## W3P (Pm-3n, No. 223)
r2SCAN+SOC results
formation energy: 0.28 eV/atom

## YAuInGa4 (P4/mmm)
LDA results
remark: doubtful: it includes the strain energy of another functional's geometry
formation energy: -0.37 eV/atom